r2SCAN meta-GGA run on CaAgZn4 (No. 216) finished: Ag 4d orbital occupancy per atom = 9.9, Ag 4d-band center vs. EF (occupied states) = -5.22 eV, Zn 3d orbital occupancy per atom = 10, Zn 3d-band center vs. EF (occupied states) = -7.97 eV
r2SCAN meta-GGA run on NaRaSc(BO3)2 (No. 148) finished: Sc 3d orbital occupancy per atom = 1.2, DOS-weighted average of E − E_VBM over occupied Sc 3d states = -3.38 eV, B 2p orbital occupancy per atom = 1.1, DOS-weighted average of E − E_VBM over occupied B 2p states = -4.37 eV, O 2p orbital occupancy per atom = 5.1, DOS-weighted average of E − E_VBM over occupied O 2p states = -2.72 eV
r2SCAN meta-GGA run on CaY2Au3 (No. 123) finished: Y 4d orbital occupancy per atom = 2.2, Y 4d-band center vs. EF (occupied states) = -2.64 eV, Au 5d orbital occupancy per atom = 9.6, Au 5d-band center vs. EF (occupied states) = -4.93 eV
r2SCAN meta-GGA run on Ni5Sb (No. 65) finished: Ni 3d orbital occupancy per atom = 8.9, Ni 3d-band center vs. EF (occupied states) = -2.02 eV, Sb 5s orbital occupancy per atom = 1.6, Sb 5s-band center vs. EF (occupied states) = -11.08 eV, Sb 5p orbital occupancy per atom = 3.6, Sb 5p-band center vs. EF (occupied states) = -5.46 eV
r2SCAN meta-GGA run on Zr2Cr4Al3C3 i-MAX phase finished: Zr 4d orbital occupancy per atom = 3.0, Zr 4d-band center vs. EF (occupied states) = -3.00 eV, Cr 3d orbital occupancy per atom = 5.1, Cr 3d-band center vs. EF (occupied states) = -2.59 eV, Al 3p orbital occupancy per atom = 2.4, Al 3p-band center vs. EF (occupied states) = -3.53 eV
r²SCAN+rVV10 run on Tl4Y3ScS8 (R-3m) finished: Tl 6s orbital occupancy per atom = 1.9, DOS-weighted average of E − E_VBM over occupied Tl 6s states = -4.71 eV, Tl 6p orbital occupancy per atom = 0.9, Y 4d orbital occupancy per atom = 1.8, Sc 3d orbital occupancy per atom = 1.5, S 3p orbital occupancy per atom = 4.7
r2SCAN meta-GGA run on MgPd2Al (No. 225) finished: Pd 4d orbital occupancy per atom = 9.5, Pd 4d-band center vs. EF (occupied states) = -3.65 eV, Al 3p orbital occupancy per atom = 2.5, Al 3p-band center vs. EF (occupied states) = -3.50 eV
r2SCAN meta-GGA run on Sr2Pd5Si3 (Ibam) finished: Pd 4d orbital occupancy per atom = 9.4, Pd 4d-band center vs. EF (occupied states) = -3.55 eV, Si 3p orbital occupancy per atom = 3.0, Si 3p-band center vs. EF (occupied states) = -3.35 eV
r2SCAN meta-GGA run on Ti4GaSb (No. 124) finished: Sb 5s orbital occupancy per atom = 1.5, Sb 5s-band center vs. EF (occupied states) = -10.63 eV, Sb 5p orbital occupancy per atom = 3.7, Sb 5p-band center vs. EF (occupied states) = -4.23 eV
r2SCAN meta-GGA run on Sc3Ni4Sn4 (No. 71) finished: Sn 5p orbital occupancy per atom = 3.1, Sn 5p-band center vs. EF (occupied states) = -3.34 eV
r²SCAN+U run on quadruple perovskite SmCu3Mn4O12 (Im-3) finished: Sm 5d orbital occupancy per atom = 1.2, Sm 5d-band center vs. EF (occupied states) = -4.33 eV, Cu 3d orbital occupancy per atom = 9.2, Cu 3d-band center vs. EF (occupied states) = -4.23 eV, Mn 3d orbital occupancy per atom = 4.8, Mn 3d-band center vs. EF (occupied states) = -4.98 eV
r²SCAN+rVV10 run on RbSnGeTe3 (No. 63) finished: Rb 4p orbital occupancy per atom = 6.0, Rb 4p-band center vs. EF (occupied states) = -11.90 eV, Sn 5s orbital occupancy per atom = 1.9, Sn 5s-band center vs. EF (occupied states) = -6.18 eV, Sn 5p orbital occupancy per atom = 1.9, Ge 4s orbital occupancy per atom = 1.6
r2SCAN meta-GGA run on UMn2Al10 (Cmcm) finished: Al 3p orbital occupancy per atom = 2.1, Al 3p-band center vs. EF (occupied states) = -3.95 eV
r²SCAN+U run on Bi25MnO40 (C2) finished: O 2p orbital occupancy per atom = 5.0, DOS-weighted average of E − E_VBM over occupied O 2p states = -2.82 eV
r2SCAN meta-GGA run on Tl2Cu2ZrSe4 (No. 12) finished: Tl 6s orbital occupancy per atom = 1.9, DOS-weighted average of E − E_VBM over occupied Tl 6s states = -5.44 eV, Tl 6p orbital occupancy per atom = 1.0, Cu 3d orbital occupancy per atom = 9.7, DOS-weighted average of E − E_VBM over occupied Cu 3d states = -2.42 eV, Zr 4d orbital occupancy per atom = 2.7
r2SCAN meta-GGA run on Sc4SnGeC2 (P-6m2) finished: Sc 3d orbital occupancy per atom = 1.7, Sn 5s orbital occupancy per atom = 1.5, Sn 5s-band center vs. EF (occupied states) = -7.05 eV, Sn 5p orbital occupancy per atom = 2.9, Ge 4s orbital occupancy per atom = 1.6, Ge 4s-band center vs. EF (occupied states) = -8.05 eV